First-principles data

Crystal & Symmetry & Theory & Remark & Result \\
\hline
CaHfCd2Sn4 & P4/mmm & rev-vdW-DF2 & - & enthalpy of formation -0.2 eV atom⁻¹ \\
Hg2Mg4Se3Te3 & P3m1 & r2SCAN+D3(BJ) & doubtful: so small a gap may close between the k-points & computed energy band gap 0.0 eV \\